compound & theory & γ [J m-2] & potential for clearing [eV] & distance in μ from phase coexistence [eV] & energy change on segregation [eV] \\
\hline
B in Si(001) (strain +1.5%, Δμ_Sb = −0.46 eV) & VASP (PBE) & 0.754 & -0.953 & 0.44 & 0.0874 \\